Calculated properties

formula & space group & system & theory & remark & result \\
\hline
wurtzite GaN & P63mc & P on N's site next to interstitial N, charge -1, C1 symmetry, local vibrational mode: the 2nd highest of 3 found about its light atoms, in a phonon gap & r²SCAN & its lab check passed, but had no case like this & harmonic ¹⁴N → ¹⁵N isotope shift for the defect N atom -7.1 cm⁻¹ \\
zincblende GaAs & - & nearest-neighbor H$_{\mathrm{i}}$–O$_{\mathrm{As}}$ pair, charge 0, C3v symmetry, local vibrational mode: the 3rd highest of 4, shared by the defect's O and H, 2-fold degenerate & r²SCAN & the cell may be too small & harmonic ¹⁶O → ¹⁸O isotope shift for the defect O atom -17.5 cm⁻¹ \\